First-principles data

Q: What does MACE-MPA-0 (machine-learned potential) give for Li6NiCl8 (space group Fm-3m)?
A: The isotropic shear modulus μ (Hill approximation) is 17.87 GPa, the modulus of elasticity (Hill average) is 45.28 GPa, the elastic modulus C11 is 51.96 GPa, the elastic modulus C12 is 22.61 GPa, the elastic modulus C44 is 20.39 GPa and the Poisson's ratio (Hill) is 0.267.

Q: What does PET-OMat-S (machine-learned potential) give for ScLiC2 (space group P4/nmm)?
A: The isotropic shear modulus μ (Hill approximation) is 72.83 GPa, the modulus of elasticity (Hill average) is 175.3 GPa, the elastic modulus C11 is 189.2 GPa, the elastic modulus C12 is 85.19 GPa, the elastic modulus C13 is 24.66 GPa and the elastic modulus C33 is 238.7 GPa.